According to PET-MAD-S 1.6 (machine-learned potential), Al₃InPSb₃ [R3m] has an elastic stiffness constant C44 of 23.13 GPa, a Hill-averaged Poisson ratio of 0.285, an empirically estimated Vickers hardness of 4.046 GPa, a longitudinal sound velocity vl (polycrystalline) of 4.543 km s⁻¹, a shear sound speed (polycrystalline) of 2.492 km s⁻¹ and a Debye temperature from elastic constants of 270.9 K.
According to PET-MAD-S 1.6 (machine-learned potential), CsY2TlSe4 [P-6m2] has an elastic stiffness constant C44 of 21.36 GPa, a Hill-averaged Poisson ratio of 0.246, a longitudinal sound velocity vl (polycrystalline) of 3.500 km s⁻¹, a shear sound speed (polycrystalline) of 2.032 km s⁻¹ and a Debye temperature from elastic constants of 214.0 K.
According to PET-OMAD-S (machine-learned potential), CdRh₅ [P4/mmm] has an elastic stiffness constant C44 of 119.4 GPa, a Hill-averaged Poisson ratio of 0.283, a longitudinal sound velocity vl (polycrystalline) of 5.700 km s⁻¹, a shear sound speed (polycrystalline) of 3.137 km s⁻¹ and a Debye temperature from elastic constants of 429.3 K.
At the PET-OMat-S (machine-learned potential) level, TaWTi2C4 [P3m1] (remark: doubtful: the cell is unstable against strain in DFT) shows an elastic stiffness constant C44 of 16.00 GPa and a Hill-averaged Poisson ratio of 0.365.
According to MACE-MPA-0 (machine-learned potential), Al₃IrHf₂ [R3̄m] has an elastic stiffness constant C44 of 93.88 GPa, a Hill-averaged Poisson ratio of 0.269, a longitudinal sound velocity vl (polycrystalline) of 4.997 km s⁻¹, a shear sound speed (polycrystalline) of 2.810 km s⁻¹ and a Debye temperature from elastic constants of 362.5 K.
At the SevenNet-0 (machine-learned potential) level, Pd5Ni [P4/mmm] shows an elastic stiffness constant C44 of 84.19 GPa, a Hill-averaged Poisson ratio of 0.363, a longitudinal sound velocity vl (polycrystalline) of 4.601 km s⁻¹, a shear sound speed (polycrystalline) of 2.131 km s⁻¹ and a Debye temperature from elastic constants of 291.4 K.
At the PET-OMat-S (machine-learned potential) level, Cu₃Hg₂Ti [P3̄m1] shows an elastic stiffness constant C44 of 18.68 GPa, a Hill-averaged Poisson ratio of 0.414, a longitudinal sound velocity vl (polycrystalline) of 3.309 km s⁻¹, a shear sound speed (polycrystalline) of 1.267 km s⁻¹ and a Debye temperature from elastic constants of 170.1 K.
At the PET-OMat-S (machine-learned potential) level, Ni₂Zr₂Ca [I4/mmm] shows an elastic stiffness constant C44 of 36.11 GPa, a Hill-averaged Poisson ratio of 0.325, a longitudinal sound velocity vl (polycrystalline) of 4.833 km s⁻¹, a shear sound speed (polycrystalline) of 2.462 km s⁻¹ and a Debye temperature from elastic constants of 299.9 K.
At the EAM (force field) level, CuNiCo [P4mm] shows an elastic stiffness constant C44 of 103.8 GPa, a Hill-averaged Poisson ratio of 0.305, a longitudinal sound velocity vl (polycrystalline) of 5.316 km s⁻¹, a shear sound speed (polycrystalline) of 2.813 km s⁻¹ and a Debye temperature from elastic constants of 417.7 K.
According to PET-MAD-S 1.6 (machine-learned potential), V₄Hf₂CN₅ [P3m1] has an elastic stiffness constant C44 of 177.2 GPa, a Hill-averaged Poisson ratio of 0.282, a longitudinal sound velocity vl (polycrystalline) of 7.054 km s⁻¹, a shear sound speed (polycrystalline) of 3.886 km s⁻¹ and a Debye temperature from elastic constants of 604.4 K.
At the SevenNet-l3i5 (machine-learned potential) level, Sn₂Y₂La₂O [I4/mmm] shows an elastic stiffness constant C44 of 13.26 GPa, a Hill-averaged Poisson ratio of 0.367, a longitudinal sound velocity vl (polycrystalline) of 4.037 km s⁻¹, a shear sound speed (polycrystalline) of 1.852 km s⁻¹ and a Debye temperature from elastic constants of 207.2 K.
At the MACE-MPA-0 (machine-learned potential) level, AuRhTi₄ [P4/mmm] shows an elastic stiffness constant C44 of 92.79 GPa, a Hill-averaged Poisson ratio of 0.323, a longitudinal sound velocity vl (polycrystalline) of 5.464 km s⁻¹, a shear sound speed (polycrystalline) of 2.794 km s⁻¹ and a Debye temperature from elastic constants of 367.9 K.
According to PET-OMat-S (machine-learned potential), HfPd6Zn [P4/mmm] has an elastic stiffness constant C44 of 85.78 GPa, a Hill-averaged Poisson ratio of 0.342, a longitudinal sound velocity vl (polycrystalline) of 4.408 km s⁻¹, a shear sound speed (polycrystalline) of 2.160 km s⁻¹ and a Debye temperature from elastic constants of 289.1 K.
At the PET-MAD-S 1.6+D3(BJ) (machine-learned potential) level, Al₄PAs₃ [P4̄m2] shows an elastic stiffness constant C44 of 55.19 GPa, a Hill-averaged Poisson ratio of 0.258, an empirically estimated Vickers hardness of 6.319 GPa, a longitudinal sound velocity vl (polycrystalline) of 6.113 km s⁻¹, a shear sound speed (polycrystalline) of 3.491 km s⁻¹ and a Debye temperature from elastic constants of 412.3 K.
At the PET-MAD-S 1.6 (machine-learned potential) level, Sc4GaAl3N8 [R3m] shows an elastic stiffness constant C44 of 153.8 GPa, a Hill-averaged Poisson ratio of 0.213, a longitudinal sound velocity vl (polycrystalline) of 9.827 km s⁻¹, a shear sound speed (polycrystalline) of 5.934 km s⁻¹ and a Debye temperature from elastic constants of 910.4 K.
According to MACE-MPA-0 (machine-learned potential), ZnHfMg [P4/nmm] (remark: doubtful: it relaxed to a cell whose proportions differ from the given one's by over 8%) has an elastic stiffness constant C44 of 51.88 GPa, a Hill-averaged Poisson ratio of 0.279, a longitudinal sound velocity vl (polycrystalline) of 3.906 km s⁻¹, a shear sound speed (polycrystalline) of 2.164 km s⁻¹ and a Debye temperature from elastic constants of 266.8 K.